Computed values

MnTiSe3 (space group P21/m); r2SCAN with spin–orbit coupling; orbital moments (spins along b, Mn) 0.010 μB; orbital moments (spins along b, Ti) -0.011 μB; orbital moments (spins along [0.47 0 1], Mn) 0.010 μB; orbital moments (spins along [0.47 0 1], Ti) -0.002 μB
Zr₃Pd₄In₂ (space group P3̄m1); r²SCAN; permittivity at 633 nm (ε1) 0.45; permittivity at 633 nm (ε2) 16
AgSnAsTe₃ (space group P2₁/m); r2SCAN+rVV10; electrons per atom (filled shells, Ag 4d) 9.9; band centre from the valence band top (filled shells, Ag 4d) -4.39 eV; electrons per atom (filled shells, Sn 5s) 1.9; band centre from the valence band top (filled shells, Sn 5s) -6.17 eV; electrons per atom (filled shells, Sn 5p) 2.0; band centre from the valence band top (filled shells, Sn 5p) -3.54 eV
Ta₁₂Sn₃Bi (space group Pmmm); r²SCAN; states at the Fermi level 0.97 per eV per atom
hollandite KCr₄O₈; r2SCAN+U; site moments (Cr) 2.00 μB
C₈H₂₀AlN₃ (space group P1̄); r2SCAN+rVV10; mean Bader basin volume (N) 10.4 Å³; mean Bader basin volume (H) 6.8 Å³; mean Bader basin volume (Al) 4.7 Å³; mean Bader basin volume (C) 9.8 Å³
HSO₃F (space group P2₁2₁2₁); r2SCAN+rVV10; field gradient Vzz (H) 2.63 ×10²¹ V/m²; field gradient's asymmetry (H) 0.17; quadrupole coupling size (H) 0.182 MHz; highest NQR line (H) 0.144 MHz; field gradient Vzz (S) 8.05 ×10²¹ V/m²; field gradient's asymmetry (S) 0.90
Cd(IO₃)₂ (space group P2₁2₁2₁); r2SCAN+rVV10; mean Bader charge (Cd) 1.42 e; mean Bader charge (I) 2.71 e; mean Bader charge (O) -1.14 e